{"formula": "Pd₇Se₂", "sg": "P2₁/c", "xc": "PBEsol", "superconducting critical temperature T_c at μ* = 0.10 [K]": 0.43, "superconducting critical temperature T_c at μ* = 0.16 [K]": 0.00}
{"formula": "AgGaTeSe", "sg": "I212121", "xc": "HSE06 + SOC", "undoped conductivity σ divided by scattering time τ at 600 K [×10¹⁸ per Ω m s]": 2.8e-05, "undoped conductivity σ divided by scattering time τ at 900 K [×10¹⁸ per Ω m s]": 0.0026}
{"formula": "Cu₂C₃N₃H₃I₂", "sg": "Cmc2₁", "xc": "r2SCAN + SOC", "remark": "The undoped crystal's own electrons and holes change the coefficient by 10 μV/K or more up to 10¹⁹ per cm³ at 900 K, and the second set's often at heavier doping and lower temperature too. Those values hang on the gap, and on giving electrons and holes the same relaxation time. r2SCAN usually makes a gap too narrow. HSE06 gives these bands a gap of 2.00 eV", "thermoelectric power of the undoped crystal at 600 K with density-of-states scattering [μV/K]": 466, "thermoelectric power of the undoped crystal at 900 K with density-of-states scattering [μV/K]": 359}
{"formula": "ZrTiMoO6", "sg": "Pc", "xc": "r2SCAN+U and HSE06", "remark": "signs depend on the cell's orientation", "piezoelectric matrix element d11 (strain-charge form) [pC/N]": -1.0, "piezoelectric matrix element d12 (strain-charge form) [pC/N]": -1.4, "piezoelectric matrix element d13 (strain-charge form) [pC/N]": -0.5, "piezoelectric matrix element d15 (strain-charge form) [pC/N]": -0.3, "piezoelectric matrix element d24 (strain-charge form) [pC/N]": 0.2, "piezoelectric matrix element d26 (strain-charge form) [pC/N]": -5.0}
{"formula": "CdO (cadmium monoxide)", "sg": "R3m", "xc": "r²SCAN", "square root of the per-axis mean-square displacement (MSD) of Cd at 0 K [angstrom]": 0.044, "square root of the per-axis mean-square displacement (MSD) of O at 0 K [angstrom]": 0.060}
{"formula": "Ca₂Pt₃O₈", "sg": "C2/m", "case": "at a temperature of 300 K", "xc": "r²SCAN", "κ_lat (a axis) [W/(m K)]": 11, "lattice contribution to the b-axis thermal conductivity [W/(m K)]": 22, "lattice part of the thermal conductivity along c [W/(m K)]": 23}
{"formula": "FeB4O7", "sg": "P21/m", "case": "at 300 K", "xc": "r2SCAN+U", "κ_lat (a axis) [W/(m K)]": 10, "lattice contribution to the b-axis thermal conductivity [W/(m K)]": 13, "lattice part of the thermal conductivity along c [W/(m K)]": 9.6}
{"formula": "hexagonal CsNiF3", "sg": "P63/mmc", "xc": "r2SCAN+U and HSE06", "largest ω_LO among the polar modes [cm-1]": 460}
{"formula": "KSmPdO₃", "sg": "C2/m", "xc": "r²SCAN", "square root of the per-axis mean-square displacement (MSD) of K at 298 K [angstrom]": 0.111, "square root of the per-axis mean-square displacement (MSD) of Sm at 298 K [angstrom]": 0.077, "square root of the per-axis mean-square displacement (MSD) of Pd at 298 K [angstrom]": 0.068, "square root of the per-axis mean-square displacement (MSD) of O at 298 K [angstrom]": 0.092}
{"formula": "MnTaVO₆", "sg": "P-31c", "xc": "r2SCAN+U", "remark": "has imaginary modes; without LO-TO splitting", "ω_max(Γ) [cm-1]": 747}
{"formula": "Sr₂GeN₂", "sg": "P4₂/mbc", "xc": "r²SCAN", "centroid of the Sr-projected phonon DOS [cm-1]": 135, "centroid of the Ge-projected phonon DOS [cm-1]": 188, "centroid of the N-projected phonon DOS [cm-1]": 399}
{"formula": "ZrIn2", "sg": "I41/amd", "xc": "r²SCAN", "square root of the per-axis mean-square displacement (MSD) of Zr at 298 K [angstrom]": 0.077, "square root of the per-axis mean-square displacement (MSD) of In at 298 K [angstrom]": 0.085}